First-principles data

Compound; Symmetry; Case; Functional; Remark; Relaxation energy in charge state +2, from the equilibrium geometry of charge state +1 [eV]; SHR in charge state +2, from the geometry of charge state +1; Effective phonon frequency ħΩ for charge state +2 in the +2/+1 configuration coordinate diagram [meV]; Relaxation energy in charge state +1, from the equilibrium geometry of charge state +2 [eV]; SHR in charge state +1, from the geometry of charge state +2; Effective phonon frequency ħΩ for charge state +1 in the +2/+1 configuration coordinate diagram [meV]
monoclinic HfO2; P21/c; P on O's site, on the O site with 3 Hf neighbours at a mean 2.08 Å, net spin 1 μB at charge +2 and 0 μB at charge +1, in a metastable form at charge +1; HSE; "it has rearranged away from the named sites; one charge is never the lowest (negative U); such values missed their lab check"; 0.97; 25; 33; 0.98; 25; 33